r2SCAN+rVV10 run on MgNa2Br4 (No. 65) finished: net magnetization = 0.00 μB/atom
HSE06 run on MgHg3Se4 (P-43m) finished: net magnetization = 0.00 μB/atom